- amorphous InGaZnO4 cooled from the melt at 3 K/ps, Ga atom (with a share of the trapped electrons; neighbours O at 1.85, 1.89 and 1.91 Å; nearest metal Ga at 2.57 Å; 1.72 Å from the defect) at an O vacancy (charge 0; the missing O was bonded to 1 In and 2 Ga; nearest metals Ga at 1.5 Å, Ga at 1.7 Å, In at 2.4 Å, In at 3.2 Å and Ga at 3.6 Å): LAK on r2SCAN geometries (remark: such values missed their lab check; a learned potential made the glass) ⁷¹Ga QCC (C_Q) 15.9 MHz, EFG asymmetry parameter η 0.27